DFT results

the gas-phase protolysis MoOCl4 + HN(CH3)2 → MoO(N(CH3)2)Cl3 + HCl by ωB97M-V//ωB97X-D3(BJ) => Eckart tunnelling factor κ at 100 °C for the highest TS 1.7, Eckart tunnelling factor κ at 200 °C for the highest TS 1.4, Eckart tunnelling factor κ at 300 °C for the highest TS 1.3, Eckart tunnelling factor κ at 400 °C for the highest TS 1.2